First-principles data

We ran DFT-PBEsol on tetragonal Ba3HfZrO7 in I4mm, no. 107 and found that its effective mass of electrons is 0.52 mₑ. We ran PBE+rVV10L on orthorhombic PbSnO2 in Cmc21, no. 36 (at 1.5 GPa) (remark: doubtful: the k-points may have missed a band edge, or a crossing of bands) and found that its effective mass of electrons is 0.26 mₑ. When tetragonal MgZrO3 in P4mm, no. 99 is calculated with vdW-DF, the effective mass of electrons is 0.46 mₑ. When trigonal MgCdZnO3 in P3m1, no. 156 (-1% biaxial strain in the (11-20) plane) is calculated with PBE+D3(BJ), the effective mass of electrons is 0.21 mₑ. When tetragonal In5AlAs6 in P-4m2, no. 115 (at 6 GPa) is calculated with DFT (r2SCAN), the effective mass of electrons is 0.06 mₑ. When monoclinic InAl2AsSb2 in Cm, no. 8 is calculated with DFT (LDA), the effective mass of electrons is 0.07 mₑ. We ran DFT (LDA) on monoclinic CdIn2Se2Te2 in C2, no. 5 (+3% uniaxial strain along [100]) and found that its effective mass of electrons is 0.08 mₑ. We ran PW91 on tetragonal RbInTi2O6 in I-42m, no. 121 (at 4 GPa) and found that its effective mass of electrons is 0.46 mₑ. We ran rev-vdW-DF2 on tetragonal Sr2ZrTiO6 in I4/m, no. 87 (-0.75% uniaxial strain along [110]) (remark: doubtful) and found that its effective mass of electrons is 0.74 mₑ. When orthorhombic GeTeO4 in Cmmm, no. 65 (at 15 GPa) is calculated with MS2 (remark: doubtful: the gap is so narrow that the bands may be inverted), the effective mass of electrons is 0.77 mₑ. When a sheet of WMoS2Te2 is calculated with rev-vdW-DF2, the effective mass of electrons is 0.47 mₑ. When B3Al2P3As2 in Imm2 is calculated with DFT (r2SCAN) (remark: doubtful), the effective mass of electrons is 0.34 mₑ. We ran MS2 on monoclinic TaNb2AsO10 in Pm, no. 6 and found that its effective mass of electrons is 0.99 mₑ. We ran DFT-PBEsol on ScAlN2 in R-3m (+0.5% biaxial strain in the (10-10) plane) (remark: doubtful) and found that its effective mass of electrons is 0.36 mₑ. When orthorhombic AlB3N3P in Imm2, no. 44 is calculated with rev-vdW-DF2, the effective mass of electrons is 0.55 mₑ. When orthorhombic Mg4CaO5 in Immm, no. 71 is calculated with PBE+D3, the effective mass of electrons is 0.35 mₑ. We ran DFT-PBE on rhombohedral Sc3Y2GaN6 in R3, no. 146 and found that its effective mass of electrons is 0.65 mₑ. When tetragonal GaAlP2 in P-4m2, no. 115 (-1.6% biaxial strain in the (100) plane) is calculated with RPBE+D3, the effective mass of electrons is 0.34 mₑ. When trigonal MgCdHgSe3 in P3m1, no. 156 (-1.6% biaxial strain in the (11-20) plane) is calculated with DFT (r2SCAN), the effective mass of electrons is 0.08 mₑ. When rocksalt NaBr (at 6 GPa) is calculated with DFT (r2SCAN), the effective mass of electrons is 0.31 mₑ. We ran DFT (LDA) on monoclinic HfPtS4 in P2/m, no. 10 (+0.8% uniaxial strain along [001]) and found that its effective mass of electrons is 0.42 mₑ. When rhombohedral Sr2HgGa2O6 in R-3m, no. 166 is calculated with PBE+D3, the effective mass of electrons is 0.22 mₑ. When orthorhombic GeSi3O8 in Cmmm, no. 65 (+0.8% biaxial strain in the (001) plane) is calculated with DFT-PBEsol, the effective mass of electrons is 0.42 mₑ. When orthorhombic Pb2ScNbO6 in Amm2, no. 38 (+0.5% uniaxial strain along [100]) is calculated with DFT-PBEsol (remark: doubtful), the effective mass of electrons is 0.97 mₑ.